Simulation summary

interstitial H near the interface of amorphous SiO2 on β-Ga2O3(-201), 5.2 Å into the β-Ga2O3 from interface 1, bonded to 1 O at charge +1, bonded to 1 Ga at charge -1, Fermi level at the VBM of β-Ga2O3, against H2 molecules by HSE06 (remark: one site in one model; its depth differs with its charge; not checked against measurements) → formation energy (charge +1) -3.20 eV
the fourth intermediate in the aqueous cleavage of the Si-N bond of SiF3-NHSiH3 (a cluster model of silicon nitride) by water (helped by H2SO4), 3 further explicit waters, etchant at 1 mol/L, its parts already together, associative path; at this point: adduct by ωB97M-V/SMD//B3LYP-D4 → Si-O Wiberg bond order (new bond) 0.72
amorphous Ga-Zn oxide (Ga:Zn = 1:1), O atom (bonded to 2 Ga and 1 Zn; 3.16 Å from the defect) at an O vacancy holding two H (charge +2; as one H on metal and a hydroxyl; the missing O was bonded to 2 Ga and 1 Zn; nearest metals Ga at 1.9 Å, Ga at 1.9 Å, Ga at 3.5 Å, Zn at 3.8 Å and Ga at 3.8 Å) by HSE06 on r2SCAN geometries (remark: such values missed their lab check; a learned potential made the glass; includes a lasting rearrangement of the glass) → quadrupole coupling C_Q of ¹⁷O 6.70 MHz
Si(110):H with one H on every top-layer Si atom, plus 9.6 adsorbed H per nm², removal of one surface atom as SiH4(g), in-plane supercell area: 1.25 nm2 by RPBE//r2SCAN+rVV10 (remark: not checked against measurements; a rebuilt layer, which a real surface needn't reach; an upper bound) → removal energy (at the easiest site found, with any ligands taken from the surface) 0.77 eV
aqueous deprotonation with ligand loss [Sn(C2H4O2)(OH)(H2O)2]⁺ → [Sn(C2H3O2)(OH)(H2O)] + H2O + H⁺, ligand, in any protonation state: acetate by ωB97M-V/SMD//B3LYP-D4 with no outer waters and a literature proton hydration energy (remark: this method missed its lab check; the method's mean absolute error on like measurements is 4.1 log units) → pKa at 25 °C -1.4, standard Gibbs energy of reaction at 25 °C -7.9 kJ/mol
amorphous InGaO_x (In/Ga = 1/5), O atom (bonded to 1 In and 2 Ga; 3.20 Å from the defect) at an O vacancy holding one H (charge +1; as H on metal; the missing O was bonded to 1 In and 2 Ga; nearest metals Ga at 1.6 Å, Ga at 2.0 Å, In at 2.5 Å, Ga at 3.3 Å and Ga at 3.6 Å) by HSE06 on r2SCAN geometries (remark: such values missed their lab check; a learned potential made the glass) → quadrupole coupling C_Q of ¹⁷O 4.39 MHz
SiHCl3(ads) → SiCl3(ads) + H(ads) on Si-terminated IrSi(011), axes b < a < c, at an Si precoverage of 7.6 nm⁻², periodic surface cell of 1.57 square nanometres by harmonic transition-state theory on optB88-vdW//rev-vdW-DF2 (remark: the same calculation in rev-vdW-DF2 missed its lab check on clean surfaces' barriers; may be too fast, as any rise to the separated fragments isn't counted) → log10 of the forward rate constant in s⁻¹ (200 °C) 9.7, log10 of the forward rate constant in s⁻¹ (300 °C) 10.1, log10 of the forward rate constant in s⁻¹ (400 °C) 10.4, log10 of the reaction probability per collision from the gas (300 °C) -1.4
gaseous Y(OEt)3, name: triethoxoyttrium by binary-encounter-Bethe (BEB) theory on Hartree-Fock orbitals with an ωB97M-V threshold (remark: not checked against measurements) → total electron-impact ionization cross section at 10 eV 0.166 Å², total electron-impact ionization cross section at 12 eV 0.894 Å², total electron-impact ionization cross section at 15 eV 2.90 Å², total electron-impact ionization cross section at 20 eV 8.05 Å², total electron-impact ionization cross section at 30 eV 15.9 Å², total electron-impact ionization cross section at 50 eV 23.0 Å²
hafnium zirconate in Pc, carbon replacing oxygen (C_O), at an O site coordinated by 2 Hf and 2 Zr (mean distance 2.19 Å), magnetic moment 1 μB in charge state +5 and 0 μB in charge state +4 by HSE06 (remark: it has rearranged away from the named sites; one charge is never the lowest (negative U); an unsure charge correction; a lower structure may be missing; such values missed their lab check) → relaxation energy (charge +5, from the geometry of charge +4) 1.53 eV, Huang Rhys factor (charge +5, from the geometry of charge +4) 33, effective phonon energy (charge +5, along the +5/+4 configuration coordinate) 42 meV, relaxation energy (charge +4, from the geometry of charge +5) 1.59 eV, Huang Rhys factor (charge +4, from the geometry of charge +5) 31, effective phonon energy (charge +4, along the +5/+4 configuration coordinate) 47 meV
O_i in the interface region of Al2O3 on Ga-terminated GaAs(001), 0.5 Å into the GaAs from interface 2, the lower cation-terminated (001) face of GaAs against Al2O3, bonded to 1 As + 1 Ga at charge 0, bonded to 1 Al + 2 Ga at charge -2 by r2SCAN (remark: one site in one model; one charge is only metastable; its depth differs with its charge; the same calculation in HSE06 missed its lab check) → transition level above valence band of GaAs (0/-1) 1.43 eV
cubic scandium(III) oxide, nitrogen–aluminum complex (N_O–Al_Sc), minimum-energy configuration at every charge state by HSE06 (remark: the supercell may bias an open shell's anisotropy; not checked against measurements) → lowest principal value of the elastic dipole (positive if it expands the crystal) (charge +2, Fermi level at the valence band top) -8.0 eV, middle principal value of the elastic dipole (positive if it expands the crystal) (charge +2, Fermi level at the valence band top) -0.6 eV, highest principal value of the elastic dipole (positive if it expands the crystal) (charge +2, Fermi level at the valence band top) 7.5 eV
a-In2O3, O atom (bonded to 3 In; 3.56 Å from the defect) at interstitial H (charge -1; as a hydroxyl; nearest metals In at 2.5 Å, In at 2.7 Å, In at 2.9 Å, In at 2.9 Å and In at 3.1 Å) by LAK on r2SCAN geometries (remark: such values missed their lab check; a learned potential made the glass; the structure isn't a minimum in HSE06; it may ionize in a larger cell; metals trap two of the electrons, and in HSE06 such forms are almost never as stable as charge +1) → quadrupole coupling C_Q of ¹⁷O 5.09 MHz
clean Co(0001), Cl atom (in ClMoO2; bonded to Mo) of the adsorbed product of the step MoO2Cl2 → MoO2Cl* + Cl*, surface coverage 1.19 nm⁻² by RPBE ΔSCF on r2SCAN+rVV10 geometries (remark: not checked against measurements; the product may have lower forms) → core-level Cl 2p3/2 binding-energy shift (relative to Cl bonded to Mo in gaseous MoO2Cl2, after adding the adsorbate-free surface's work function) -3.12 eV
reaction Pt(CH3)2(cod)(g) + CH3CH2OH(g) → Pt(s) + cod(g) + CH3CHO(g) + 2 CH4(g), cod: 1,5-cyclooctadiene by ωB97M-V with measured sublimation enthalpies (remark: this method missed its lab check) → reaction enthalpy at 298 K -1.52 eV
alpha-aluminium oxide, oxygen–silicon complex (O_i–Si_Al), charge 0, spin 1/2, about C1 symmetry, nucleus: O with 3 Al at 1.83 to 1.94 Å and 1 O at 1.89 Å, 1.89 Å from the atom with the most spin by HSE06 (remark: this charge is never the stable one) → net p spin on the atom (in its PAW sphere) 0.402 electrons
bare (11-20) face of 4H-SiC, surface Si atom (bonded to 3 C, and to O of the adsorbate; 0.1 Å below the adsorbate-free surface's top heavy atom; one of 3 alike) beside adsorbed atomic O, surface coverage 0.93 nm⁻² by r2SCAN on r2SCAN+rVV10 geometries (remark: a bond of the surface opens) → Bader charge of Si (ground state) 2.70 e, Bader charge of Si (with the core hole, counting its charge) 1.78 e, range of the initial-state Si 2p3/2 shifts over the like atoms (highest less lowest) 0.19 eV
A-lanthanum(III) oxide, carbon replacing lanthanum (C_La), total magnetic moment 3 μB for q = +4 and 2 μB for q = +3, metastable configuration at q = +3 by HISS (remark: it has rearranged away from the named sites; the same atoms are lower as another defect; the spin is unsure; the host itself traps this carrier about as well; this method missed its lab check) → transition level above valence band (+4/+3) 0.89 eV, transition level below conduction band (+4/+3) 5.00 eV
V_O–N complex near the m-HfO2(001)/a-SiO2 interface, depth in a-SiO2 = 0.6 Å, relative to interface 1 by TASK (remark: one site in one model; a metastable level in HSE06; the same calculation in HSE06 missed its lab check) → transition level above valence band of monoclinic HfO2 (0/-1) 1.52 eV
amorphous In-Ga-Zn oxide (In:Ga:Zn = 4:1:1), O atom (neighbours Ga at 1.83 Å (which has 4 O), In at 2.15 Å (4 O), In at 2.15 Å (5 O); 2.47 Å from the defect) at interstitial H (charge -1; as H on metal; nearest metals In at 1.9 Å, In at 2.0 Å, In at 2.7 Å, In at 2.9 Å and In at 3.5 Å) by r2SCAN (remark: such values missed their lab check; a learned potential made the glass; usually not the lowest form at this charge) → quadrupole coupling C_Q of ¹⁷O 3.89 MHz, field-gradient asymmetry η 0.46
polar orthorhombic Hf0.25Zr0.75O2 (space group 29) with a cation-site Si fraction of 6.25%, stress-free, Zr23Hf7Si2O64 SQS supercell, one configuration by HSE06 on r2SCAN+rVV10 geometries (remark: not checked against measurements; a more distorted form of the stress-free polar phase is lower) → calculated band gap (counting any defect levels) 5.56 eV
hydrogen interstitial defect in a-Sn-Zn-O, Sn/Zn = 1/1, simulation cell of 155 atoms, sample ID 2 by DD-PBE0 (remark: a learned potential made the glass; not checked against measurements; corrected for the glass's own relaxation) → transition level below conduction band (+1/-1, between each charge's most stable site, counting only the hydride at -1) -0.58 eV
Ti-for-Al substitution at the coincidence-type interphase boundary between (110)-oriented NiAl and (0001)-oriented Ru, one impurity atom per 0.93 nm², near-coincidence match of 8:15 surface cells, in-plane rotation 30°, misfit accommodated by straining the ruthenium -0.2% and -2.2% by PBEsol (remark: the same calculation in r2SCAN missed its lab check; an idealized interface, with no sites tried inside the Ru; the conductor would break within itself first) → Rice-Wang change in the work of separation per solute atom (negative if embrittling) (solute on the NiAl fracture surface) 0.17 eV
rutile TiO2 supercell (16 formula units) with 1 Nd and 1 Ta substituting for Ti atoms, lowest-energy config. found, stress = 0, SG Cm by PBEsol (remark: not checked against measurements; the rutile cell is partly reconstructed; the rutile cell can't hold a distortion that may lower it) → lowest zone-center optical phonon (48-atom cell, no LO-TO splitting) 33 cm-1, highest zone-center optical phonon (48-atom cell, no LO-TO splitting) 822 cm-1
pristine AlN(10-10), ordered monolayer of the carboxylic acid C19H38O2 (R-COOH → RCOO* + H*, R = octadecyl, H* on a surface anion), 2.59 molecules/nm², 2 per cell by optB88-vdW on rev-vdW-DF2 geometries (remark: not checked against measurements) → reaction energy per molecule (from the uncoated surface and the gas, negative if favourable) -6.57 eV
Ge(SiH3)3-H + H2O2 + NH3 in water, oxidation at the Ge-H bond (cluster model of SiGe), 3 extra waters included explicitly, relative to the preassociated etchant at 1 M, single-step oxidation path by ωB97M-V/C-PCM//B3LYP-D4 (remark: this method missed its lab check; probably too high, as this functional overestimates saddles with a long O-O bond) → Gibbs energy of the transition state relative to the separated reactants (Ge-O forms, H-O forms, Ge-H breaks, O-O breaks and H transfer, 25 °C) 166.9 kJ/mol
amorphous Ga-Zn oxide (Ga:Zn = 5:1), Ga atom (bonded to 4 O at 1.81 to 1.92 Å), defect-free, quenched sample 8 by HSE06 on r2SCAN geometries (remark: such values missed their lab check; a learned potential made the glass) → quadrupole coupling C_Q of ⁷¹Ga 16.0 MHz
germanium in Fd-3m, substitutional Pt on the Ge site at the 90° Shockley partial dislocation, Burgers vector 1/6⟨112⟩, line along ⟨110⟩, glide plane (111), core structure: glide set, with the double-period reconstruction, one defect per 16.1 Å of line by r2SCAN → distance from Pt to its nearest atom (at the core, charge -2) 2.36 Å, Löwdin charge of Pt (at the core, charge -2) 0.38 e, distance of its best site from the core's centre (charge -2) 1.0 Å, excess Voronoi volume of its best site in the clean core (charge -2) 2.6 %
clean Cu2O(111) surface, Cl atom (in ClH2Si; bonded to Si, and to Cu of the surface) of reacted SiH2Cl2 (split into ClH2Si (on Cu and O) and Cl (on Cu)), surface coverage 0.81 nm⁻² by r2SCAN ΔSCF on r2SCAN+rVV10 geometries (remark: not checked against measurements; another termination may be more stable; the surface is metastable, as it has a lower form; includes a rearrangement of the slab; other products may be lower) → core-level Cl 2p3/2 binding-energy shift (relative to Cl bonded to Si in gaseous SiH2Cl2) -1.11 eV, initial-state part of the Cl 2p3/2 shift (relative to Cl bonded to Si in gaseous SiH2Cl2) 1.06 eV, final-state (screening) part of the Cl 2p3/2 shift (relative to Cl bonded to Si in gaseous SiH2Cl2) -2.17 eV
polar orthorhombic (Pca21) ZrO2, (011) film at -1% biaxial strain, uniform polarization reversal through the tetragonal structure by LDA (remark: not checked against measurements) → switching barrier 37.1 meV per formula unit, spontaneous polarization (half the charge switched along c) 58.2 μC/cm²
Al(CH3)2Cl* dissociating to Al(CH3)Cl* + CH3* on Al/Cu-terminated θ-CuAl2 (101) by r2SCAN+rVV10//rev-vdW-DF2 (remark: this method puts whole depositions too far uphill) → reaction energy (each species adsorbed separately) -0.02 eV
aqueous cleavage of the Ge-Ge bond of GeH2-Ge on an edge of a ten-atom cage cut from germanium and capped with H, as on a (100) face (a cluster model of germanium) by OH⁻, 3 extra explicit H2O, [etchant] = 1 M, direct route, no adduct by ωB97M-V/SMD//B3LYP-D4 (remark: this method missed its lab check) → electronic energy of the reactant complex relative to the separated reactants -31.0 kJ/mol, electronic energy of the first transition state relative to the separated reactants (Ge-O forms, Ge-Ge breaks and H transfer) 16.7 kJ/mol, electronic energy of the intermediate relative to the separated reactants (with the bond broken and a new group on the center) 2.4 kJ/mol, electronic energy of the second transition state relative to the separated reactants (H transfer) 59.9 kJ/mol, electronic energy of the product complex relative to the separated reactants 2.6 kJ/mol
amorphous In-Zn oxide (In:Zn = 1:2), O atom (bonded to 1 In and 3 Zn at 1.94 to 2.24 Å), defect-free, quenched sample 5 by HSE06 on r2SCAN geometries (remark: such values missed their lab check; a learned potential made the glass) → quadrupole coupling C_Q of ¹⁷O -1.53 MHz